Simulation summary

gallium(III) antimonide (GaSb), iron interstitial (Fe_i) / r²SCAN+rVV10 / minimum Fe–Ga interatomic distance in charge state +1 2.61 angstrom